With HSE06 hybrid DFT, we obtain for the point defect Hf_{Ti} (site 1 of 2) in C3 Mo1 Ti2 [Pnma, No. 62] (sublattice concentration 1/16) a ΔE_sub of 0.41 eV.